Computed values

Formula; Symmetry; Case; Theory; Remark; Result; experiment
intermetallic UCo3; R-3m, #166; (0001) in-plane biaxial strain of +4.5%; r²SCAN; -; "DOS within ~0.4 eV of EF 1.655 states/eV per atom; strain energy per atom 62.53 meV per atom; average in-plane stress (tensile positive) 15.70 GPa"; -
nickel palladium tin antimonide (Ni6Pd2Sn3Sb); Pmm2, #25; ε = +1% along [001], all other strain components zero; HSE06; -; "DOS within ~0.4 eV of EF 0.438 states/eV per atom; strain energy per atom 1.132 meV per atom; axial stress under uniaxial loading (tensile positive) 2.078 GPa"; -
silver manganese vanadium sulfide (Ag3Mn3VS8); R-3m, #166; (0001) in-plane biaxial strain of +1.5%; r²SCAN; -; "DOS within ~0.4 eV of EF 0.326 states/eV per atom; spin polarization around the Fermi energy 98.42 %; largest atomic spin magnetic moment 3.735 μ_B"; -
Sc2Hf5ZrN8; I4/mmm; -3% biaxial strain in the (110) plane; r²SCAN-L; -; DOS within ~0.4 eV of EF 0.274 states/eV per atom; -
intermetallic Rh6AgAuZn4; I4/mmm, #139; -; r²SCAN; -; DOS within ~0.4 eV of EF 1.013 states/eV per atom; -
hafnium palladium silicide (Hf3Pd4Si4); Immm, #71; -; r²SCAN; -; DOS within ~0.4 eV of EF 0.301 states/eV per atom; -
CGe13Si2; P3m1; +1% biaxial strain in the (0001) plane; PBEsol; -; "DOS within ~0.4 eV of EF 0.090 states/eV per atom; strain energy per atom 2.263 meV per atom; average in-plane stress (tensile positive) 1.772 GPa"; -
intermetallic Rh6PdCu; C2/m, #12; C2/m chemical order, 83% hetero-pairs; HSE06; -; DOS within ~0.4 eV of EF 0.873 states/eV per atom; -
SSc5Se4Si; C2/m, #12; (001) in-plane biaxial strain of -2%; r²SCAN; -; "DOS within ~0.4 eV of EF 0.228 states/eV per atom; strain energy per atom 10.05 meV per atom; average in-plane stress (tensile positive) -3.759 GPa"; -
intermetallic MnFe4Pt3Pd4; Pmmm, #47; -; HSE06; not the ground state; "DOS within ~0.4 eV of EF 0.331 states/eV per atom; spin polarization around the Fermi energy -31.25 %; largest atomic spin magnetic moment 4.253 μ_B"; -
GdLa3O; P4/mmm; -; PBEsol+U; -; "DOS within ~0.4 eV of EF 0.965 states/eV per atom; largest atomic spin magnetic moment 7.083 μ_B"; -
Ge7Si6C3; R3m; at 6 GPa; PBEsol; -; DOS within ~0.4 eV of EF 0.152 states/eV per atom; -
Cu5MgS3Te3; P3m1, #156; -; HSE06; -; DOS within ~0.4 eV of EF 0.495 states/eV per atom; -
C7Ge5; Cm, #8; -; r²SCAN; -; DOS within ~0.4 eV of EF 0.164 states/eV per atom; -
As2Bi3La6Sb; C2/m, #12; (010) in-plane biaxial strain of +2%; optB88-vdW; -; DOS within ~0.4 eV of EF 0.227 states/eV per atom; -
MoPdS4; P21/c; on the lattice of MoPdSe4; r²SCAN; -; DOS within ~0.4 eV of EF 0.597 states/eV per atom; -
intermetallic Fe3CoNi8; Cmmm, #65; (001) in-plane biaxial strain of +0.5%; mBEEF; -; "DOS within ~0.4 eV of EF 0.529 states/eV per atom; spin polarization around the Fermi energy -47.92 %; largest atomic spin magnetic moment 3.108 μ_B"; -
Ni7PtSn8; P-3m1; -; r²SCAN; -; DOS within ~0.4 eV of EF 0.439 states/eV per atom; -
tetragonal pentatantalum trisilicide; -; -; LDA; -; DOS within ~0.4 eV of EF 0.518 states/eV per atom; -
Cd6SnS3Se4; Cm; -; BLYP; -; DOS within ~0.4 eV of EF 0.075 states/eV per atom; -
intermetallic YSc3Ru6Ni2; R3m, #160; -; PBEsol; -; DOS within ~0.4 eV of EF 0.852 states/eV per atom; -
zirconium tantalum boride (ZrTa5B6); C2/m, #12; -; SG4; -; DOS within ~0.4 eV of EF 0.209 states/eV per atom; -
U4B3C5; Pmm2; +1.2% uniaxial strain along [100]; HSE06; -; DOS within ~0.4 eV of EF 0.665 states/eV per atom; -
PtNi3S6; R32; -; SOGGA; -; DOS within ~0.4 eV of EF 0.579 states/eV per atom; -
AgCu2PTe4; Aem2; -; r²SCAN; -; "DOS within ~0.4 eV of EF 0.459 states/eV per atom; relative energy E_rel (reference: I-42m ordering) 62.66 meV per atom"; -
URh2Si2; Fmmm; +0.75% biaxial strain in the (110) plane; r²SCAN; -; "DOS within ~0.4 eV of EF 0.574 states/eV per atom; largest atomic spin magnetic moment 2.257 μ_B"; unstrained URh2Si2 (ThCr2Si2 type, I4/mmm): ordered moment 2 μB (for U)
FeAg3F7; Cmmm; +5.4% shear strain between [100] and [001]; LAK; -; "DOS within ~0.4 eV of EF 0.334 states/eV per atom; spin polarization around the Fermi energy 62.45 %; largest atomic spin magnetic moment 4.285 μ_B"; -
lead bismuth sulfide (Pb2Bi2S7); Imma, #74; -; HSE06; doubtful; DOS within ~0.4 eV of EF 0.194 states/eV per atom; -
YNiS3; Pnma; -3% biaxial strain in the (001) plane, other dimensions held; r²SCAN; -; DOS within ~0.4 eV of EF 0.407 states/eV per atom; -
As2In3N; P3m1, #156; -; r²SCAN; -; DOS within ~0.4 eV of EF 0.106 states/eV per atom; -
Au8In2PbSb4Sn; Cmmm, #65; +3% shear deformation between [100] and [010]; r²SCAN+SOC; -; DOS within ~0.4 eV of EF 0.411 states/eV per atom; -
vanadium tantalum sulfide (VTaS4); Pnc2, #30; -; r²SCAN+SOC; -; DOS within ~0.4 eV of EF 0.646 states/eV per atom; -